First-principles data

According to r²SCAN, AgIn<sub>3</sub>Sc<sub>4</sub> [#123] has an interband ε2 (0.5 eV) of 45, an interband ε2 (0.75 eV) of 35, an interband ε2 (1 eV) of 31, an interband ε2 (1.25 eV) of 27, an interband ε2 (1.5 eV) of 20 and an interband ε2 (2 eV) of 17.

According to r²SCAN, Au<sub>2</sub>Sr<sub>3</sub> [#127] has an interband ε2 (0.5 eV) of 54, an interband ε2 (0.75 eV) of 50, an interband ε2 (1 eV) of 40, an interband ε2 (1.25 eV) of 28, an interband ε2 (1.5 eV) of 19 and an interband ε2 (2 eV) of 7.8.

According to r²SCAN, La<sub>4</sub>Pd<sub>4</sub>Sr [#87] has an interband ε2 (3 eV) of 8.8 and an interband ε2 (5 eV) of 4.5.

At the r²SCAN level, ordered Ba<sub>0.5</sub>Sr<sub>0.5</sub> [#187] shows an interband ε2 (3 eV) of 2.5 and an interband ε2 (5 eV) of 1.5.

At the r²SCAN level, Pa [#139] shows an interband ε2 (0.5 eV) of 95, an interband ε2 (0.75 eV) of 65, an interband ε2 (1 eV) of 76, an interband ε2 (1.25 eV) of 61, an interband ε2 (1.5 eV) of 47 and an interband ε2 (2 eV) of 27.

According to r²SCAN, CaGa<sub>9</sub>Rh<sub>2</sub> [#191] has an interband ε2 (0.5 eV) of 15, an interband ε2 (0.75 eV) of 22, an interband ε2 (1 eV) of 25, an interband ε2 (1.25 eV) of 28, an interband ε2 (1.5 eV) of 36 and an interband ε2 (2 eV) of 39.

At the r²SCAN level, Au<sub>3</sub>Cu<sub>12</sub>Pd [#123] shows an interband ε2 (3 eV) of 7.9 and an interband ε2 (5 eV) of 5.3.

According to r²SCAN, Au<sub>2</sub>BaMg<sub>3</sub> [#191] has an interband ε2 (0.5 eV) of 75, an interband ε2 (0.75 eV) of 69, an interband ε2 (1 eV) of 53, an interband ε2 (1.25 eV) of 34, an interband ε2 (1.5 eV) of 26 and an interband ε2 (2 eV) of 10.

According to r²SCAN, Cu<sub>3</sub>O<sub>4</sub>Si [#121] has an interband ε2 (3 eV) of 0.62 and an interband ε2 (5 eV) of 1.6.

According to r²SCAN, AlAu<sub>5</sub>Zn<sub>2</sub> [#55] has an interband ε2 (0.5 eV) of 81, an interband ε2 (0.75 eV) of 30, an interband ε2 (1 eV) of 15, an interband ε2 (1.25 eV) of 18, an interband ε2 (1.5 eV) of 20 and an interband ε2 (2 eV) of 16.

At the r²SCAN level, CuGeRh<sub>2</sub> [#123] shows an interband ε2 (0.5 eV) of 43, an interband ε2 (0.75 eV) of 28, an interband ε2 (1 eV) of 23, an interband ε2 (1.25 eV) of 29, an interband ε2 (1.5 eV) of 29 and an interband ε2 (2 eV) of 20.

At the r²SCAN level, In<sub>9</sub>ScY<sub>2</sub> [#123] shows an interband ε2 (3 eV) of 12 and an interband ε2 (5 eV) of 7.2.

According to r²SCAN, In<sub>8</sub>Pd<sub>3</sub>Sr<sub>3</sub> [#71] has an interband ε2 (0.5 eV) of 43, an interband ε2 (0.75 eV) of 33, an interband ε2 (1 eV) of 32, an interband ε2 (1.25 eV) of 32, an interband ε2 (1.5 eV) of 29 and an interband ε2 (2 eV) of 22.

At the r²SCAN level, Ca<sub>2</sub>Cu<sub>3</sub>PdSb<sub>4</sub> [#115] shows an interband ε2 (0.5 eV) of 74, an interband ε2 (0.75 eV) of 43, an interband ε2 (1 eV) of 27, an interband ε2 (1.25 eV) of 10, an interband ε2 (1.5 eV) of 5.8 and an interband ε2 (2 eV) of 7.7.

At the r²SCAN level, Au<sub>4</sub>BiGa<sub>3</sub>La<sub>2</sub> [#115] shows an interband ε2 (3 eV) of 11 and an interband ε2 (5 eV) of 7.4.

According to r²SCAN, AgAuMnZn [#216] has an interband ε2 (3 eV) of 6.8 and an interband ε2 (5 eV) of 6.8.

At the r²SCAN level, AsCa<sub>2</sub>Pt<sub>2</sub> [#71] shows an interband ε2 (3 eV) of 11 and an interband ε2 (5 eV) of 7.5.

According to r²SCAN, BiMgRu [#139] has an interband ε2 (3 eV) of 12 and an interband ε2 (5 eV) of 12.

At the r²SCAN level, CrHf<sub>2</sub>Zn [#123] shows an interband ε2 (3 eV) of 17 and an interband ε2 (5 eV) of 9.6.

At the r²SCAN level, AuPdPtZn<sub>3</sub>Zr<sub>3</sub> [#174] shows an interband ε2 (3 eV) of 12 and an interband ε2 (5 eV) of 9.1.

According to r²SCAN, Au<sub>3</sub>Hf<sub>2</sub>Ru [#99] has an interband ε2 (0.5 eV) of 14, an interband ε2 (0.75 eV) of 24, an interband ε2 (1 eV) of 23, an interband ε2 (1.25 eV) of 24, an interband ε2 (1.5 eV) of 16 and an interband ε2 (2 eV) of 16.

At the r²SCAN level, Al<sub>7</sub>SiSr<sub>2</sub> [#115] shows an interband ε2 (0.5 eV) of 29, an interband ε2 (0.75 eV) of 26, an interband ε2 (1 eV) of 19, an interband ε2 (1.25 eV) of 23, an interband ε2 (1.5 eV) of 25 and an interband ε2 (2 eV) of 30.

According to r²SCAN, Ca<sub>2</sub>In<sub>6</sub>Rh [#164] has an interband ε2 (0.5 eV) of 90, an interband ε2 (0.75 eV) of 72, an interband ε2 (1 eV) of 59, an interband ε2 (1.25 eV) of 42, an interband ε2 (1.5 eV) of 26 and an interband ε2 (2 eV) of 13.

At the r²SCAN level, La2Pd3PtSn4 [P-4m2] shows an interband ε2 (3 eV) of 9.0 and an interband ε2 (5 eV) of 8.0.

According to r²SCAN, CN<sub>7</sub>Ta<sub>8</sub> [#225] has an interband ε2 (0.5 eV) of 226, an interband ε2 (0.75 eV) of 112, an interband ε2 (1 eV) of 48, an interband ε2 (1.25 eV) of 25, an interband ε2 (1.5 eV) of 15 and an interband ε2 (2 eV) of 9.0.

At the r²SCAN level, Ga<sub>2</sub>Ge<sub>5</sub>La<sub>4</sub> [#10] shows an interband ε2 (0.5 eV) of 41, an interband ε2 (0.75 eV) of 30, an interband ε2 (1 eV) of 29, an interband ε2 (1.25 eV) of 31, an interband ε2 (1.5 eV) of 28 and an interband ε2 (2 eV) of 19.

According to r²SCAN, Al<sub>2</sub>Mg<sub>3</sub>Y<sub>2</sub> [#65] has an interband ε2 (0.5 eV) of 53, an interband ε2 (0.75 eV) of 49, an interband ε2 (1 eV) of 55, an interband ε2 (1.25 eV) of 48, an interband ε2 (1.5 eV) of 35 and an interband ε2 (2 eV) of 17.

According to r²SCAN, Fe3Ni [Fm-3m] has an interband ε2 (0.5 eV) of 7.9, an interband ε2 (0.75 eV) of 23, an interband ε2 (1 eV) of 32, an interband ε2 (1.25 eV) of 35, an interband ε2 (1.5 eV) of 28 and an interband ε2 (2 eV) of 21.

According to r²SCAN, Ti8PtAg3 [P4/mmm] has an interband ε2 (3 eV) of 12 and an interband ε2 (5 eV) of 6.8.

According to r²SCAN, Ti4GaSn [C2/m] has an interband ε2 (3 eV) of 18 and an interband ε2 (5 eV) of 9.7.

According to r²SCAN, AgCSc<sub>3</sub> [#140] has an interband ε2 (3 eV) of 12 and an interband ε2 (5 eV) of 8.7.

According to r²SCAN, Ag<sub>6</sub>Au<sub>8</sub>Pt [#148] has an interband ε2 (0.5 eV) of 167, an interband ε2 (0.75 eV) of 58, an interband ε2 (1 eV) of 25, an interband ε2 (1.25 eV) of 13, an interband ε2 (1.5 eV) of 10 and an interband ε2 (2 eV) of 9.3.